Computed values

Formula	Space group	Case	Functional	Result	experimental value
SNF3	Pnma, orthorhombic	under an applied pressure of 4 GPa	rev-vdW-DF2	conduction-band effective mass 0.78 mₑ	-
Y3Rh2ZnAu2 intermetallic	Ama2, orthorhombic	under +3% shear between [100] and [001]	r2SCAN	DOS within ~0.4 eV of EF 0.559 states/eV per atom; strain-induced change in total energy 2.495 meV per atom; shear stress τ 1.283 GPa	-
ScZrTaO6 (scandium zirconium tantalum oxide)	P42nm, tetragonal	under an applied pressure of 5 GPa	r2SCAN	lattice parameter a 4.764 Å; cell length c 9.492 Å; crystallographic density Dx 6.369 g/cc; avg. NN distance rNN 2.006 Å; shortest Zr–neighbor distance in the first coordination shell 2.074 Å; longest Zr bond length in the first coordination shell 2.104 Å	-
SnVS4 (tin vanadium sulfide)	P-3m1, trigonal	-	rVV10	lowest q = 0 optical phonon frequency ν_opt (minus sign if imaginary) -166.7 cm-1	-
Tl2Se (thallium selenide)	P-3m1, trigonal	-	rMS-RPBEl	atomic volume 36.5 Å³/atom	-
Bi3SbS2Te4	R3m, rhombohedral	(0001)-plane biaxial strain: -1.2%	MACE-MPA-0+D3(BJ) (machine-learned potential)	atomic volume 30.1 Å³/atom	-
Zn2SeS	Pmc21, orthorhombic	-	HSE06	atomic volume 21.5 Å³/atom	-
WCo2Pt intermetallic	I4/mmm, tetragonal	under an applied pressure of 5 GPa	vdW-DF2	net spin moment 0.00 Bohr magnetons per atom	-
ScPd4ZnGa2 intermetallic	I-4m2, tetragonal	-	r2SCAN	formation energy -0.74 eV atom⁻¹	-
VTi3Te8	R-3m	-	HSE06	largest atomic spin magnetic moment 1.855 μB	-
EuSrTi2O6 (europium strontium titanium oxide)	I-42m, tetragonal	under an applied pressure of 6 GPa	HSE06	net spin moment 0.70 Bohr magnetons per atom	-
CsRbNaYCl6	F-43m, cubic	(001)-plane biaxial strain: -2.4%	LDA	atomic volume 26.3 Å³/atom	-
MoRu12 intermetallic	Im-3, cubic	-	PET-OMat-S (machine-learned potential)	lowest q = 0 optical phonon frequency ν_opt (minus sign if imaginary) 108.8 cm-1	-
Co5NiCu4	P3m1	-	optB86b-vdW	net spin moment 0.81 Bohr magnetons per atom	-
Zr2PtNiSi2 (zirconium platinum nickel silicide)	R3m, rhombohedral	-	r2SCAN	B0 160 GPa	-
InF3	R-3c	on the lattice of IrF3	HSE06@PBE	theoretical band gap 6.61 eV	-
In6Al3GaP10 (indium aluminum gallium phosphide)	Pm, monoclinic	(100)-plane biaxial strain: -4.5%	r2SCAN	hole effective mass (harmonic mean over directions) 0.271 mₑ; strain-induced change in total energy 50.78 meV per atom; mean in-plane stress σ∥ (positive = tensile) -7.937 GPa	-
TiPd2Ag4 intermetallic	C2/m, monoclinic	uniaxial strain ε = -0.5% along [010]	PET-OMat-S (machine-learned potential)	atomic volume 16.7 Å³/atom	-
ScZr2Au3Al3	Amm2	-	PET-MAD-S 1.6 (machine-learned potential)	atomic volume 18.4 Å³/atom	-
C4H4TlI3N2	P-1, triclinic	uniaxial strain ε = -1.5% along [010]	PBE0+SOC	theoretical minimum direct band gap 3.433 eV	-
Cd4Zn6TeS3Se6	Pm, monoclinic	-	B1WC	theoretical minimum direct band gap 1.711 eV	-
IrIn2BiO8 (iridium indium bismuth oxide)	Cmmm, orthorhombic	(001)-plane biaxial strain: -0.8%	vdW-DF2	DOS within ~0.4 eV of EF 0.260 states/eV per atom; near-EF spin polarization 16.78 %; largest atomic spin magnetic moment 0.808 μB	-
covellite CuS	P63/mmc	-	PBEsol	formation energy -0.24 eV atom⁻¹	formation enthalpy = -53 kJ/mol, or -0.275 eV/atom (hexagonal)
Cd2ZnS2Se	P3m1, trigonal	under an applied pressure of 3 GPa	Stillinger-Weber (force field)	lowest q = 0 optical phonon frequency ν_opt (minus sign if imaginary) 73.94 cm-1	-